[optB88-vdW//rev-vdW-DF2] the reaction Ru(dmbd)(CO)3* + O* → Ru(CH3C(CH)C(CH2)CH3)(CO)3* + OH* on Ru(10-15) precovered with 5.9 O per nm², 1.69 nm² cell, dmbd: 2,3-dimethylbutadiene (remark: the same calculation in rev-vdW-DF2 missed its lab check on clean surfaces' barriers; the layer rearranges into a higher form than its reference, and a lower one may exist; the search may have missed a lower arrangement of the layer; only an estimate, as no saddle converged): activation barrier from the separately adsorbed reactants = 1.98 eV
[rev-vdW-DF2] reaction Rh(acac)3* + O* → Rh(CH3C(O)CHC(CH2)O)(acac)2* + OH* on Rh(211) precovered with 5.6 O per nm², 1.78 nm² cell, acac: acetylacetonate (remark: this method missed its lab check on clean surfaces' barriers; the layer rearranges into a higher form than its reference, and a lower one may exist): activation barrier from the separately adsorbed reactants = 1.16 eV